First-principles data

formula & case & functional & remark & ΔG°(25 °C) [kJ mol⁻¹] \\
\hline
aqueous conversion of [Mn(C4H4O6)(H2O)3] (octahedral, sextet, ligand bound by 1 alcohol OH and 2 carboxyl O, protonated at alcohol O and coordinated alcohol O) to [Mn(C4H4O6)(H2O)4] (octahedral, sextet, ligand bound by 2 carboxyl O, protonated at alcohol O ×2) & balanced by liquid water; ligand, in any protonation state: L-tartrate & r2SCAN-D4/SMD//B3LYP-D4 with no outer waters & not checked against measurements & 0.6 \\
aqueous conversion of [In(CH3S)(H2O)5]²⁺ (distorted octahedral, singlet, ligand bound by 1 thiol S) to [In(CH3S)(H2O)6]²⁺ (pentagonal bipyramidal, singlet, ligand bound by 1 thiol S) & balanced by liquid water; ligand, in any protonation state: methanethiolate & PBE0-D3(BJ)/SMD//B3LYP-D4 with no outer waters & not checked against measurements & 22.7 \\
aqueous conversion of [MoO2(H3SiO4)2(OH)]⁻ (trigonal bipyramidal, singlet, ligand bound by 2 O, protonated at O ×6) to [MoO2(H2SiO4)(H3SiO4)(H2O)]⁻ (octahedral, singlet, ligand bound by 3 O, protonated at O ×5) & balanced by liquid water; ligand, in any protonation state: silicate & PBE0-D3(BJ)/SMD//B3LYP-D4 with no outer waters & not checked against measurements & 0.7 \\
aqueous conversion of [Bi(NH3)5(H2O)2]³⁺ (distorted pentagonal bipyramidal, singlet) to [Bi(NH3)5]³⁺ (square pyramidal, singlet) & reaction balanced with liquid water & PBE0-D3(BJ)/SMD//B3LYP-D4 with no outer waters & not checked against measurements & -9.6 \\
aqueous conversion of [Fe(NH3)6]³⁺ (octahedral, doublet) to [Fe(NH3)6]³⁺ (octahedral, sextet) & - & r2SCAN-D4/SMD//B3LYP-D4 with no outer waters & not checked against measurements & 14.3 \\
aqueous conversion of [Bi(NO3)(H2O)7]²⁺ (square antiprismatic, singlet, ligand bound by 1 O) to [Bi(NO3)(H2O)6]²⁺ (dodecahedral, singlet, ligand bound by 2 O) & balanced by liquid water; ligand, in any protonation state: nitrate & LC-ωPBE-D3(BJ)/SMD//B3LYP-D4 with no outer waters & not checked against measurements & -8.9 \\
aqueous conversion of [Sb(SO4)(OH)(H2O)2] (seesaw, singlet, ligand bound by 1 sulfuryl O) to [Sb(HSO4)(OH)2(H2O)] (seesaw, singlet, ligand bound by 1 sulfuryl O, protonated at sulfuryl O) & balanced by liquid water; ligand, in any protonation state: sulfate & LC-ωPBE-D3(BJ)/SMD//B3LYP-D4 with no outer waters & not checked against measurements & -3.4 \\
aqueous conversion of [Ga(H2PO4)(OH)(H2O)4]⁺ (octahedral, singlet, ligand bound by 1 phosphoryl O, protonated at phosphoryl O ×2) to [Ga(H2PO4)(OH)(H2O)3]⁺ (trigonal bipyramidal, singlet, ligand bound by 1 phosphoryl O, protonated at phosphoryl O ×2) & balanced by liquid water; ligand, in any protonation state: phosphate & LC-ωPBE-D3(BJ)/SMD//B3LYP-D4 with no outer waters & not checked against measurements & 14.6 \\
conversion of singlet octahedral [SiF$_5$(H$_2$O)]⁻ to singlet trigonal bipyramidal [SiF$_5$]⁻ in aqueous solution & reaction balanced with liquid water & PBE0-D3(BJ)/SMD//B3LYP-D4 with no outer waters & not checked against measurements & -12.4 \\
the aqueous conversion of C10H15N2O8⁻ (singlet, protonated at amine N ×2 and carboxyl O) to C10H15N2O8⁻ (singlet, closed by a hydrogen bond from an acidic OH to another of its oxygens, protonated at amine N ×2 and carboxyl O) & ligand, in any protonation state: ethylenediaminetetraacetate & LC-ωPBE-D3(BJ)/SMD//B3LYP-D4 with no outer waters & not checked against measurements & -1.3 \\
the aqueous conversion of [Zr(C4H3O6)(OH)(H2O)3] (pentagonal bipyramidal, singlet, ligand bound by 1 alcohol O and 2 carboxyl O, protonated at alcohol O) to [Zr(C4H4O6)(OH)2(H2O)] (octahedral, singlet, ligand bound by 1 alcohol OH and 2 carboxyl O, protonated at alcohol O and coordinated alcohol O) & balanced by liquid water; ligand, in any protonation state: L-tartrate & PBE0-D3(BJ)/SMD//B3LYP-D4 with no outer waters & not checked against measurements & -0.2 \\
aqueous conversion of [ZrF2(H2O)6]²⁺ (dodecahedral, singlet) to [ZrF2(H2O)5]²⁺ (capped trigonal prismatic, singlet) & reaction balanced with liquid water & r2SCAN-D4/SMD//B3LYP-D4 with no outer waters & not checked against measurements & 5.2 \\
aqueous conversion of [Zn(S2O3)(H2O)5] (octahedral, singlet, ligand bound by 1 S) to [Zn(S2O3)(H2O)4] (trigonal bipyramidal, singlet, ligand bound by 1 S) & balanced by liquid water; ligand, in any protonation state: thiosulfate & ωB97M-V/SMD//B3LYP-D4 with no outer waters & not checked against measurements & 0.8 \\
the aqueous conversion of [NbO(OH)4(H2O)]⁻ (distorted octahedral, singlet) to [NbO(OH)4]⁻ (square pyramidal, singlet) & balanced by liquid water & ωB97M-V/SMD//B3LYP-D4 with no outer waters & not checked against measurements & -2.8 \\
aqueous conversion of [Cr(HO2)(OH)(H2O)4]⁺ (octahedral, quartet, ligand bound by 1 O, protonated at O) to [Cr(O2)(H2O)4]⁺ (octahedral, quartet, ligand bound by 2 O) & balanced by liquid water; ligand, in any protonation state: peroxide & PBE0-D3(BJ)/SMD//B3LYP-D4 with no outer waters & not checked against measurements & 3.5 \\
aqueous conversion of [CeCl2(H2O)7]⁺ (capped square antiprismatic, doublet) to [CeCl2(H2O)6]⁺ (square antiprismatic, doublet) & reaction balanced with liquid water & ωB97M-V/SMD//B3LYP-D4 with no outer waters & not checked against measurements & 2.3 \\